First-principles data

Calculations on neutral carbon at an interstitial site in yttrium oxide (Y3O) (#182) (24-atom cell) with MS-B86bl yield a density of states within about 0.4 eV of the Fermi level of 1.044 states/eV per atom.

Calculations on the (010) surface plane of calcium zinc oxide (Ca5ZnO6) (#12) (10.0 Å film) with SevenNet-0 (machine-learned potential) yield a surface energy of 1.2 J/m2.

Calculations on Al2GaN2P (#156) with GGA-PBEsol yield a lowest optical phonon at the zone centre (negative if imaginary) of 107.7 cm⁻¹.

With HSE, we obtain for the (11-20) surface of SrSnS3 (R-3) (10.2 Å film) an ionization energy of 6.5 eV.

With GGA-PBEsol, we obtain for intermetallic MnCoPtAl (#216) (remark: without LO-TO splitting) a highest zone-center phonon frequency of 310 cm-1.

Calculations on the (11-20) surface plane of intermetallic SrZnGa (#194) (9.1 Å film) with r²SCAN (remark: doubtful) yield a density of states within about 0.2 eV of the Fermi level of 0.899 states/eV per atom.

Calculations on a neutral S vacancy in NaFeS2O8 (C2/m) (36-atom cell) with r²SCAN (remark: not the ground state; doubtful) yield a net spin moment of the cell of 15 μB.

Calculations on magnesium gold gallium selenide (Mg2AuGaSe4) (#121) with GGA-PBEsol yield a volume of 25 Å³/atom.

With GGA-PBEsol, we obtain for the (11-20) surface of KICl2 (P63/mmc) (5.0 Å film) an electron affinity of 3.9 eV.

With HSE, we obtain for the (11-20) surface plane of C2InNb4P (#187) (6.4 Å film) (remark: doubtful: it includes the strain energy of another functional's geometry) a surface energy of 2.5 J/m2.

Calculations on a neutral vacancy on the gallium sublattice in intermetallic Mg3PdGa2Al3 (#157) (27-atom cell) with r²SCAN yield a density of states within about 0.4 eV of the Fermi level of 0.348 states/eV per atom.

With r²SCAN, we obtain for Hg substituting for Al in PdAl2 (Fm-3m) (1 in 32) (remark: doubtful) a density of states within about 0.4 eV of the Fermi level of 0.337 states/eV per atom.